Simulation summary

At the PET-OMAD-S (machine-learned potential) level, HgCu2SiS2Se2 (space group Fmm2) shows a shear modulus (Hill average) of 24.11 GPa, a Young's modulus (Hill average) of 65.08 GPa, a Poisson's ratio (Hill average) of 0.349, a longitudinal speed of sound in a polycrystal of 4.201 km/s, a transverse speed of sound in a polycrystal of 2.022 km/s and an elastic Debye temperature of 247.9 K.
According to PET-OMAD-S (machine-learned potential), Sc₂BiAs (space group R3̄m) has a bulk modulus of 74 GPa.
According to SevenNet-l3i5 (machine-learned potential), Ca₃GaO (space group Pm3̄m) has a volume of 22.0 Å³ per atom.
According to HSE12s, WNb₅ (space group C2/m) (using the WMo₅ cell parameters) has a calculated band gap of 0.00 eV.
At the r2SCAN level, SrCuF₄ (space group I4/mcm) shows a largest spin moment on one atom of 0.774 μB.
At the r2SCAN level, CaIn₂Ga₂ (space group P3̄m1) shows a formation energy of -0.29 eV per atom.
According to r²SCAN+D3(BJ), Mg₂RuH₆ (space group Fm3̄m) (remark: without LO-TO splitting) has a highest zone-center phonon of 2067 cm⁻¹.
According to AM05, BaSrCrTaO₆ (space group F4̄3m) (external pressure of 2 GPa) (remark: not the ground state) has a largest spin moment on one atom of 2.570 μB.